First-principles data

crystal	space group	system	functional	remark	result
cyclic surface species cyclo[CCCHCHCH] on the mixed aluminum/cobalt-terminated CoAl(110) face	-	-	r²SCAN+rVV10//rev-vdW-DF2	the same calculation in rev-vdW-DF2 missed its lab check; the slab's lower magnetic state isn't used	formation energy (against CH4(g) and H2(g)) 6.50 eV
Lu-doped rocksalt Al₀.₈₃Sc₀.₁₇N with 12.5% of the cation sites substituted	-	stress-free, Al₃₄Sc₈Lu₆N₄₈ SQS supercell, one configuration	GGA-PBEsol	not checked against measurements	lattice constant a 4.236 Å
thermal ALD cycle Ru(EtCp)2/purge/O₃/purge for Ru growth on Ru(0001)	-	doses: 10 Pa for 2 s then 100 Pa for 10 s, with 5 s purges	a mean-field microkinetic model on optB88-vdW//rev-vdW-DF2 (worse than guessing on published processes)	this model missed its lab check; the model has no sink for the precursor's carbon, so any that stays limits growth; no sign that the precursor is stable	highest temperature of the ALD window (scanned from 50 to 400 °C) 400 °C
Hf(NEtMe)4 adsorbed on fluorinated α-Al2O3(0001), with 15.3 bridging F per nm²	-	molecularly adsorbed at 0.73 per nm²	r²SCAN+rVV10	-	shortest nonbonded distance from adsorbate H to surface F 2.49 Å; largest change in Hf-N bond length on adsorption -0.012 Å; largest change in C-C bond length on adsorption -0.010 Å
YAl	Pm3̄m, #221	cell and coordinates from the r²SCAN meta-GGA	LAK + Boltzmann transport with a constant mean free path	the same calculation in r2SCAN missed its lab check	apparent carrier density from the size of the mean Hall coefficient at 295 K 2.16 ×10²² cm⁻³; Hall mobility at 295 K per nm of mean free path 1.14 cm²/(V s)
organosilicate glass (SiCOH) with CH3/Si = 1 (Si₂₂C₂₂O₃₃H₆₆ model)	-	one N2 molecule, at one supercell's bottleneck, with a closest N–H contact of 2.44 Å and its centre 1.94 Å from the nearest atom of the empty host	r²SCAN on r²SCAN+rVV10 geometries	not checked against measurements; the glass is a bond-switching model; what the saddle joins is unconfirmed; a lower path may be missing; the top is approximate, as no saddle converged	barrier to permeation (highest point of the easiest path through the glass, relative to the free gas) 0.42 eV; barrier to diffusion (highest point of the easiest path through the glass, relative to the lowest site) 0.43 eV
gas-phase dissociative electron attachment e⁻ + CuCp(PF3) → CuCp + PF3⁻	-	-	r²SCAN-D4//ωB97X-D3(BJ)	not checked against measurements	thermochemical threshold energy at 0 K 2.56 eV
amorphous In-Ga-Zn oxide (In:Ga:Zn = 1:1:2)	-	O atom (neighbours Ga at 1.85 Å (which has 4 O), Zn at 1.90 Å (4 O), Zn at 1.93 Å (3 O); 2.53 Å from the defect) with the most spin in its sphere at an O vacancy holding two H (charge +1; as two H on metals; the missing O was bonded to 1 In and 3 Zn; nearest metals Zn at 1.8 Å, Zn at 2.1 Å, In at 2.1 Å, Zn at 2.6 Å and Zn at 3.5 Å)	HSE06 on r²SCAN geometries	a learned potential made the glass; this form is never the stable one in HSE06	isotropic ¹⁷O hyperfine coupling -27.2 MHz; principal ¹⁷O hyperfine value (smallest in size) -4.1 MHz; principal ¹⁷O hyperfine value (middle in size) -4.4 MHz; principal ¹⁷O hyperfine value (largest in size) -73.1 MHz
α-cristobalite SiO₂(101) slab with single (Q3) silanols at a coverage of 4.9 nm⁻²	-	C atom (in C4H9AlO; bonded to 3 H and C; one of 2 alike) of the adsorbed product of the step O-AlMe(OiPr)* + H → O-Al(OiPr)(CH2)* + H2 (earlier: AlMe2(OiPr) monomer binds at O-H and loses Me as CH4), adsorbed at a surface density of 0.61 × 10¹⁴ per cm²	PBEsol ΔSCF on r²SCAN+rVV10 geometries	its lab check passed, but had no case like this; the product may have lower forms	core-level C 1s binding energy (from the vacuum level of the adsorbate-free surface, calibrated to one measured line) 289.88 eV
single O₂ molecule in an interstitial position in amorphous 1:1 In-Zn oxide	-	next to a void, where at charge 0 it settles as molecular O₂ in the triplet state, both O atoms lacking bonds to metal cations	DD-PBE0	a learned potential made the glass; not checked against measurements, and a related check on crystals missed; one site in one model	transition level below conduction band (0/-2) 1.31 eV; transition level below conduction band (0/-1) 2.37 eV; transition level below conduction band (-1/-2) 0.25 eV
rutile cell of 8 TiO₂ formula units with substitution of 1 Al for Ti and 1 F for O	-	most stable configuration found, (001)-oriented film, 0% in-plane biaxial strain, Cm symmetry, axes of the ideal rutile cell, a ≤ b	GGA-PBEsol	not checked against measurements; the cell is polar, so this may be a frozen ferroelectric's response; undoped rutile TiO2 comes out much too soft; includes local shifts around the defects	ionic polarization from formal charges 10.3 μC/cm²
Al₀.₆₇Sc₀.₃₃N in the zinc blende structure with magnesium occupying 4.17% of the cation sites and oxygen 4.17% of the anion sites	-	stress-free, Al₃₀Sc₁₆Mg₂N₄₆O₂ SQS supercell, one configuration	r²SCAN+rVV10	-	effective coordination number of N 3.8; mean bond length of N 1.952 Å; effective coordination number of O 3.7; mean bond length of O 1.992 Å
(101̄0) face of AlN with one F adsorbed on each topmost Al site and one H on each topmost N site	-	etch step *AlF + *NH + HF(g) → *AlF-F + *NH-H (HF splitting its H-F bond over AlF and NH), supercell cross-section 0.93 nm²	r²SCAN+rVV10	not checked against measurements	adsorption energy before reaction (negative if bound) -0.57 eV; reaction energy (from the separated reactants to the product) 0.85 eV
amorphous Si4O5N2	-	one Kr atom, at one cell's lowest site, centred 3.17 Å from the nearest atom of the undisturbed glass, closest contact Kr to O 3.21 Å	PBE0-D3(BJ) on r²SCAN+rVV10 geometries	not checked against measurements; a learned potential made the glass	solution energy (from the free gas, negative if bound) -0.27 eV
NbAs (niobium arsenide)	I4₁md, #109	unsupported (001) film with a thickness of 1.18 nm, made, thickness: 8 atomic layers, termination: asymmetric (Nb on top), top-side adsorbate: ordered O at 8.3 atoms/nm², temperature: 300 K, transport axis: in-plane <100> with the lower conductance	RPBE on rescaled r²SCAN geometries	not checked against measurements	ballistic conductance per width (Fermi level shifted by -0.2 eV) 6.31 G₀/nm; ballistic conductance per width (Fermi level shifted by -0.1 eV) 5.70 G₀/nm; ballistic conductance per width (Fermi level shifted by +0.1 eV) 3.85 G₀/nm; ballistic conductance per width (Fermi level shifted by +0.2 eV) 3.83 G₀/nm
C₂H₆* dissociation to 2 CH₃* on Mo(111)	-	-	RPBE//rev-vdW-DF2	the reactant is unbound in this method, so this means little	activation barrier from the adsorbed reactant 2.10 eV